According to GGA-PBEsol, tungsten replacing niobium at the pure screw (1/2)⟨111⟩ dislocation in Nb (Im$\bar{3}$m) (Burgers vector 1/2⟨111⟩, line along ⟨111⟩, one defect per 8.5 Å of line) has a shortest bond length of W at the dislocation core of 2.71 Å, a net charge of W at the dislocation core from Löwdin population analysis of 0.12 e, a distance of the lowest-energy site from the dislocation core centre of 8.9 Å and an excess Voronoi cell volume at its preferred segregation site in the solute-free core of -0.6 %.
At the r2SCAN meta-GGA level, tungsten impurity on a carbon site at a pure-edge Lomer dislocation in C (Fd$\bar{3}$m) (Burgers vector 1/2⟨110⟩, line along ⟨110⟩, glide plane (001), core structure: 5/7 ring, one defect per 10.1 Å of line) (remark: the crystal between the cell's cores is strongly sheared) shows a W nearest-neighbour distance at the dislocation core (q = 0) of 1.94 Å, a Löwdin atomic charge of W at the dislocation core (defect charge state 0) of 0.94 e, a Hirshfeld magnetic moment of W at the dislocation core in charge state 0 of 1.42 Bohr magnetons, a lowest-energy site to core center distance (q = 0) of 1.3 Å and a ΔV/V (Voronoi) of its most favorable site in the clean core (q = 0) of 29.4 %.